Simulation summary

ωB97M-V//ωB97X-D3(BJ) run on dissociative (e,2e) reaction of gas-phase SCl leading to Cl⁺ and atomic S (remark: not checked against measurements) finished: 0 K thermochemical threshold energy = 16.00 eV
B2GP-PLYP-D3(BJ)//ωB97X-D3(BJ) run on gas-phase dissociative ionization e⁻ + VO(OiPr) → V(OiPr)⁺ + O + 2 e⁻ (remark: not checked against measurements) finished: 0 K thermochemical threshold energy = 12.89 eV
CCSD(T)//ωB97X-D3(BJ) run on reaction GaF3(C2H4)(g) + e⁻ → GaF2(C2H4)⁺(g) + F⁻(g) + e⁻ (remark: not checked against measurements) finished: 0 K thermochemical threshold energy = 9.68 eV
ωB97M-V//ωB97X-D3(BJ) run on gas-phase dissociative ionization e⁻ + Se(iPr)Cl → SeCl⁺ + iPr + 2 e⁻ (remark: not checked against measurements) finished: 0 K thermochemical threshold energy = 11.85 eV
B2GP-PLYP-D3(BJ)//ωB97X-D3(BJ) run on gas-phase dissociative ionization e⁻ + Hf(NMe2)4 → Hf(NMe2)3⁺ + NMe2 + 2 e⁻ (remark: not checked against measurements) finished: 0 K thermochemical threshold energy = 9.36 eV
ωB97M-V//ωB97X-D3(BJ) run on gas-phase ion-pair formation e⁻ + TiCl3(NEtMe) → TiCl2(NEtMe)⁺ (rearranged) + Cl⁻ + e⁻ (remark: not checked against measurements) finished: 0 K thermochemical threshold energy = 7.91 eV
B2GP-PLYP-D3(BJ)//ωB97X-D3(BJ) run on gas-phase dissociative electron attachment e⁻ + Si(nPr)(OMe)3 → Si(nPr)(OMe)2 + OCH3⁻ (remark: not checked against measurements) finished: 0 K thermochemical threshold energy = 3.73 eV
CCSD(T)//ωB97X-D3(BJ) run on process e⁻ + GaF2(NH2) → GaF2 + NH2⁻ (dissociative attachment, gas phase) (remark: not checked against measurements) finished: 0 K thermochemical threshold energy = 3.09 eV
PBE0-D3(BJ)//ωB97X-D3(BJ) run on gas-phase dissociative ionization e⁻ + AlH(NEtMe) → AlH + NEtMe⁺ (rearranged) + 2 e⁻ (remark: not checked against measurements) finished: 0 K thermochemical threshold energy = 7.77 eV
CCSD(T)//ωB97X-D3(BJ) run on the gas-phase dissociative ionization e⁻ + Sn(SH)2 → Sn(SH)⁺ + SH + 2 e⁻ (remark: not checked against measurements) finished: 0 K thermochemical threshold energy = 10.10 eV
B2GP-PLYP-D3(BJ)//ωB97X-D3(BJ) run on gas-phase dissociative electron attachment e⁻ + SiMe3 → SiMe2⁻ + CH3 (remark: not checked against measurements) finished: 0 K thermochemical threshold energy = 2.27 eV
PBE0-D3(BJ)//ωB97X-D3(BJ) run on the gas-phase dissociative ionization e⁻ + HfCl2(OEt) → HfCl2⁺ + OEt + 2 e⁻ (remark: not checked against measurements; a structure keeps a stray imaginary mode) finished: 0 K thermochemical threshold energy = 12.58 eV